DFT results

According to r2SCAN+rVV10, KPdScCl6 (#149) has an electron band mass of 12.00 m_0. At the DFT-r2SCAN level, Li4SmTb3Se8 (#166) shows a mean atomic volume of 24 Å³ per atom. At the DFT-r2SCAN level, Ca2MgPd3Sn4 (#115) (remark: metallic, and in good metals electrons carry most of the heat) shows a bulk-to-shear modulus ratio of 4.06, a speed of sound (longitudinal) of 3.85 km s⁻¹, a v_t of 1.66 km s⁻¹, an average acoustic velocity of 1.87 km s⁻¹, a Debye temperature of 196 K and a lower limit of lattice thermal conductivity of 0.49 W m-1 K-1. According to DFT-r2SCAN, Zr2Pd5Pt (#55) has a real relative permittivity (n² − k²) at 633 nm of 33 and an imaginary part of the dielectric function at 633 nm of 41. At the r2SCAN+U+rVV10 level, CsMnICl6 (#5) shows a hole effective mass along [100] of 1.1 m_0, a b-axis hole effective mass of 14 m_0 and a hole effective mass perpendicular to the ab plane of 39 m_0. According to DFT-r2SCAN, CoNi5 (#123) has an imaginary dielectric function ε_2 (interband only) at 3 eV of 11 and an imaginary dielectric function ε_2 (interband only) at 5 eV of 3.7. According to DFT-r2SCAN, ScMnPd2 (#123) has a reflectance at 450 nm of 41 %, a reflectance at 550 nm of 45 %, a reflectance at 633 nm of 48 % and a reflectance at 650 nm of 49 %. At the r2SCAN+rVV10 level, Tl3BiPu2Te6 (C2/m) shows a mean energy of the filled tellurium 5p states measured from the valence band edge of -2.11 eV. According to DFT-r2SCAN, Cu2CdGeSe3S (#8) has an elastic constant C44 of 35.5 GPa, an elastic constant C55 of 36.0 GPa, an elastic constant C66 of 16.1 GPa, an elastic constant C15 of -0.8 GPa, an elastic constant C25 of 0.4 GPa and an elastic constant C35 of -0.9 GPa. At the DFT-r2SCAN level, PbReO4Cl (#31) shows a modulus of rigidity of 14.6 GPa, an elastic modulus (E) of 36.7 GPa, a Poisson coefficient of 0.25, a crystallographic density D_x of 6.71 g/cm3, a modulus of hydrostatic compression of 22.7 GPa and a universal anisotropy index A^U of 0.86. According to DFT-r2SCAN, Ca7Ge3N2 (#65) has a real relative permittivity (n² − k²) at 633 nm of 6.2 and an imaginary part of the dielectric function at 633 nm of 10. According to DFT-r2SCAN, Sc3NbPt12 (#123) has a mean Sc Bader volume of 9.1 Å^3, a mean Nb Bader volume of 11.5 Å^3 and a mean Pt Bader volume of 17.7 Å^3.